Computed values

| compound | space group | system | method | remark | work function φ [eV] | experiment |
|---|---|---|---|---|---|---|
| TiVO4 | I-4m2 | (100) surface, 7.5 Å film | PBE | - | 4.72 | - |
| D1a MoNi₄(001) surface | - | slab thickness = 3.5 Å | PBE | - | 4.87 | - |
| Hf2ZrCN2 | P-3m1 | (10-10) surface, 11.2 Å film | r2SCAN | - | 3.79 | - |
| In2GaSeS3 | P3m1 | sheet, 1 layer | rev-vdW-DF2 | doubtful | 4.22 | - |
| Pd(001) surface | - | slab thickness = 9.8 Å | r2SCAN | - | 5.09 | Pd (Fm-3m): work function = 5.12 eV (given as minus the chemical potential of the bulk metal) |
| ZrSnS₄ (zirconium tin sulfide) | C2/m | 2D sheet, thickness of 2 layers | LDA | doubtful | 6.58 | - |
| LaMn₂Ge₂ (lanthanum manganese germanide) | I4/mmm | (101) surface plane, slab thickness = 11.4 Å | PBEsol | - | 4.36 | - |
| intermetallic ThHg₂(11-20) surface | P6₃/mmc | slab thickness = 4.8 Å | PBEsol | - | 4.14 | - |
| VSnS₄ (vanadium tin sulfide) | P2/m | 2D sheet, 1 monolayer | PBE+D3(BJ) | - | 5.96 | - |
| W₂MoSi₆ (tungsten molybdenum silicide) | C2/m | (001) surface plane, slab thickness = 8.9 Å | PBE | - | 4.08 | - |
| ZrTiSe2Te2 | Pm | sheet, 1 layer | PBE+D3(BJ) | doubtful | 4.82 | - |
| Sn3PtTe8 | P-3m1 | (10-10) surface, 11.1 Å film | r2SCAN | - | 5.04 | - |
| B2 CoAl | Pm-3m | (110) surface, 10.0 Å film | PBEsol | - | 4.96 | - |
| intermetallic AlCu(11-20) surface | R-3m | slab thickness = 6.9 Å | LDA | - | 4.52 | - |
| Fe₂As (iron arsenide) | P4/nmm | (001) surface plane, slab thickness = 11.6 Å | revPBE | - | 3.75 | - |
| NbSSe | - | 2D sheet | HSE06 | doubtful: this k-mesh is coarse for a metal | 4.69 | - |